DFT results

1. Cu2NiGaO6 (R3): r²SCAN+U volume 9 Å^3/atom
2. LaSbO2Se (I4mm): r2SCAN net spin moment 0.0 μ_B/atom
3. Li2Pt2H3 (Cmmm, No. 65): r2SCAN volume 9 Å^3/atom
4. BeSiF6 (R-3, No. 148): HSE06 calculated smallest valence-to-conduction band separation at the same k-point 11.27 eV
5. LiYRh4 (F-43m): PBEsol volume 16 Å^3/atom
6. LuSe3 (Cmcm, No. 63): r²SCAN+rVV10 net spin moment 0.0 μ_B/atom
7. BaSiN2 (P4_12_12, No. 92): r2SCAN ΔE_f -1.3 eV atom⁻¹
8. TiCu2Hg (Fm-3m): linear response in r²SCAN EPC constant λ 0.39